Simulation summary

AsFO (space group No. 2), at 4 gigapascals
functional: PBEsol+D3
V/N: 13 Å³/atom

Dy2Ni2Te (space group P-6m2)
functional: PET-OMat-S (machine-learned potential)
incompressibility: 78 GPa

CdMgSe₂ (space group No. 11)
functional: PET-MAD-S 1.6 (machine-learned potential)
E_form: -1.0 eV per atom

InSi₅ (space group No. 123)
functional: PET-OMAD-S (machine-learned potential)
shear modulus (VRH average): 16.25 GPa
E_Hill: 45.33 GPa
elastic constant C11: 105.0 GPa
elastic constant C12: 49.73 GPa
elastic constant C13: 55.93 GPa
elastic constant C33: 118.0 GPa